PBEsol predicts that MnCoPtNi (space group Pmmm) (remark: without LO-TO splitting) has a maximum zone-center phonon frequency (no LO-TO splitting) of 269 cm⁻¹.
HSE06 predicts that GaInFeMn (space group Pmmm, no. 47) (-3% isotropic strain within the (010) plane) (remark: without LO-TO splitting) has a maximum zone-center phonon frequency (no LO-TO splitting) of 231 cm⁻¹.